DFT results

## ordered CaSi₀.₂₅Ge₀.₇₅ [Cm, No. 8]
DFT-r2SCAN results
mean distance between the calcium site and the 15 closest atoms: 3.502 angstrom